First-principles data

At the PET-OMAD-S (machine-learned potential) level, AuAg2In (space group P-3m1) (remark: without LO-TO splitting) shows a highest Γ-point phonon frequency of 178 cm-1. According to revPBE, CsCl-type TaMo (lattice parameters set to WMo values) (remark: without LO-TO splitting) has a highest Γ-point phonon frequency of 242 cm-1. According to DFT (PBEsol), CoCuGa$_{2}$ (space group Fm$\bar{3}$m) (remark: without LO-TO splitting) has a highest Γ-point phonon frequency of 204 cm-1. At the PET-OMat-S (machine-learned potential) level, TiMoC (space group P3m1) (remark: without LO-TO splitting) shows a highest Γ-point phonon frequency of 680 cm-1.